Simulation summary

niobium molybdenum aluminum carbide NbMoAlC (P-3m1, no. 164)
functional: PBEsol
heat of formation: -0.41 eV atom⁻¹

TiW2 (P63/mmc)
functional: HSE06
heat of formation: 0.09 eV atom⁻¹

rubidium thallium scandium chloride Rb2TlScCl6 (P4/mmm, no. 123)
functional: PET-OMat-S (machine-learned potential)
heat of formation: -1.86 eV atom⁻¹

Cs2CaZn2Te4 (C2/m)
functional: PBEsol
heat of formation: -0.95 eV atom⁻¹

ZrCo7 (P-6m2)
functional: MACE-MPA-0 (machine-learned potential)
heat of formation: 0.01 eV atom⁻¹

ordered Hg0.25Mg0.75S0.75Te0.25 (R3m, no. 160)
functional: HSE06
remark: doubtful: it includes the strain energy of another functional's geometry
heat of formation: -1.12 eV atom⁻¹

V4HfSiN2 (P-6m2, no. 187)
functional: vdW-DF3-opt2
heat of formation: -0.80 eV atom⁻¹

Mn-Pt-Ni-Ga compound MnPtNiGa (F-43m, no. 216)
functional: r2SCAN
remark: doubtful: it includes the strain energy of another functional's geometry
heat of formation: -0.53 eV atom⁻¹